DFT results

r2SCAN gives Si-site Au in N₂Si [#205] (sublattice concentration 1/8) a M_tot per cell of 1 μ_B and a maximum local spin moment of 0.361 μ_B. AM05 predicts that a neutral Cu monovacancy in Cl₄CuIn [#82] (cell size N_atoms = 30) has a M_tot per cell of 1 μ_B and a maximum local spin moment of 0.187 μ_B. PBEsol+SOC predicts that Fe-site Os in Fe₂K₃NaO₈ [#164] (sublattice concentration 1/4) (remark: doubtful: the moment doesn't fit the electron count, so bands are partly filled on this k-mesh) has a M_tot per cell of 7.475 μ_B, a maximum local spin moment of 1.230 μ_B and a maximum magnitude of the site-projected orbital moment of 0.173 μ_B. r2SCAN gives a neutral N monovacancy (site 4 of 7) in Al₄Ga₂InN₇ [#160] (cell size N_atoms = 42) a M_tot per cell of 1 μ_B and a maximum local spin moment of 0.072 μ_B. LDA+U gives vanadium-site Te in indium orthovanadate-V (sublattice concentration 1/4) a M_tot per cell of 1.001 μ_B and a maximum local spin moment of 0.603 μ_B. r2SCAN gives vanadium-site Li in zircon-type scandium orthovanadate (sublattice concentration 1/8) a M_tot per cell of 4 μ_B and a maximum local spin moment of 0.803 μ_B. r2SCAN gives a neutral Br monovacancy (site 2 of 2) in Br₂ClHK₄ [#10] (cell size N_atoms = 32) a M_tot per cell of 1 μ_B and a maximum local spin moment of 0.018 μ_B. r2SCAN predicts that Ga-site Pb (site 2 of 2) in BaGa₄O₇ [#31] (sublattice concentration 1/16) has a M_tot per cell of 1 μ_B and a maximum local spin moment of 0.303 μ_B. optPBE-vdW predicts that Si-site Zn in epsilon-iron monosilicide (sublattice concentration 1/16) (remark: doubtful: the moment doesn't fit the electron count, so bands are partly filled on this k-mesh) has a M_tot per cell of 2.116 μ_B and a maximum local spin moment of 0.721 μ_B. SCAN predicts that Sb-site Ru (site 2 of 2) in GST-124 (GeSb₂Te₄) [#160] (sublattice concentration 1/8) (remark: doubtful) has a M_tot per cell of 0.333 μ_B and a maximum local spin moment of 0.046 μ_B. vdW-DF-cx predicts that Cd-site Ni in cadmium carbodiimide (CdCN₂) [#166] (sublattice concentration 1/8) has a M_tot per cell of 2 μ_B and a maximum local spin moment of 1.447 μ_B. MVS predicts that Al-site Ge in Al₂Bi₂O₇Sr [#155] (sublattice concentration 1/8) (remark: doubtful) has a M_tot per cell of 0.495 μ_B and a maximum local spin moment of 0.034 μ_B. vdW-DF2 gives Lu substituting for Nb in Ba3SrNb2O9 [P-3m1] (1 in 4) a M_tot per cell of 1.997 μ_B and a maximum local spin moment of 0.630 μ_B. PBEsol gives Ga-site Se (site 2 of 2) in α′-digallium trisulfide [#9] (dopant: Se, 8.33%) a M_tot per cell of 1 μ_B and a maximum local spin moment of 0.196 μ_B. PBEsol predicts that K-site Ag in potassium monoferrite (KFeO₂) [#122] (sublattice concentration 1/8) has a M_tot per cell of 0.000 μ_B and a maximum local spin moment of 3.236 μ_B. HSE06 predicts that As-site Ge (site 1 of 2) in AgAs₅Ba₈ [#82] (dopant: Ge, 10%) has a M_tot per cell of 1 μ_B. optB88-vdW gives S-site P (site 6 of 7) in GeS₇Sb₄ [#11] (sublattice concentration 1/28) (remark: doubtful: the moment doesn't fit the electron count, so bands are partly filled on this k-mesh) a M_tot per cell of 0.684 μ_B and a maximum local spin moment of 0.086 μ_B. LDA predicts that neutral La on the Tl site (site 1 of 2) in LaScSe₄Tl₂ [#10] (cell size N_atoms = 32) (remark: doubtful) has a M_tot per cell of 0.000 μ_B. r2SCAN+rVV10 gives Li-site Zn in CrF₆Li₂ [#136] (sublattice concentration 1/8) a M_tot per cell of 9 μ_B and a maximum local spin moment of 2.075 μ_B. r2SCAN+D3(BJ) predicts that Ti-site Ru in NbO₈Ti₂V [#71] (sublattice concentration 1/8) (remark: doubtful) has a M_tot per cell of 6 μ_B and a maximum local spin moment of 1.456 μ_B. DD-r2SCANH predicts that a neutral Zn vacancy in MgCdZnSe3 [P3m1] (54-atom cell) (remark: doubtful) has a M_tot per cell of 2 μ_B. LDA gives a neutral Cl vacancy (site 4 of 6) in MoNCl3 [P-1] (40-atom cell) a M_tot per cell of 0.999 μ_B and a maximum local spin moment of 0.500 μ_B. TPSS gives Ga substituting for Sn in a sheet of InSnTe (1 in 8) (remark: doubtful) a M_tot per cell of 0.420 μ_B and a maximum local spin moment of 0.053 μ_B. PBEsol+D3(BJ) predicts that a neutral Ga monovacancy (site 5 of 5) in AlGa₅NP₅ [#6] (cell size N_atoms = 24) (remark: doubtful) has a M_tot per cell of 0.988 μ_B. r2SCAN+rVV10 predicts that a neutral W monovacancy in MoS₂Te₂W [#187] (cell size N_atoms = 24) (remark: doubtful: the moment doesn't fit the electron count, so bands are partly filled on this k-mesh) has a M_tot per cell of 1.499 μ_B and a maximum local spin moment of 0.183 μ_B. r2SCAN+rVV10 predicts that vanadium-site Ti in magnesium orthovanadate (Mg₃V₂O₈) [#64] (sublattice concentration 1/4) has a M_tot per cell of 1 μ_B and a maximum local spin moment of 0.315 μ_B. LDA gives Mg-site Hf in zincblende magnesium telluride (sublattice concentration 1/16) (remark: doubtful: the moment doesn't fit the electron count, so bands are partly filled on this k-mesh) a M_tot per cell of 1.742 μ_B and a maximum local spin moment of 0.915 μ_B. TASK predicts that a neutral H interstitial in K2HN3C3O3 [Cmcm] (24-atom cell) has a M_tot per cell of 1 μ_B and a maximum local spin moment of 0.343 μ_B. PBEsol gives Al-site Zr (site 2 of 2) in calcium monoaluminate (CaAl₂O₄) [#11] (sublattice concentration 1/8) a M_tot per cell of 1 μ_B. r2SCAN gives Mg-site Pd in magnesium methanide (Mg₂C) [#225] (sublattice concentration 1/32) a M_tot per cell of 2 μ_B and a maximum local spin moment of 0.411 μ_B. r2SCAN+D4 predicts that neutral He at an interstitial site in cupric selenate (CuSeO₄) [#15] (cell size N_atoms = 36) has a M_tot per cell of 6 μ_B and a maximum local spin moment of 0.697 μ_B. TASK predicts that In-site Pb (site 2 of 2) in In₂Se₆Zn₃ [#146] (sublattice concentration 1/6) has a M_tot per cell of 1 μ_B and a maximum local spin moment of 0.154 μ_B.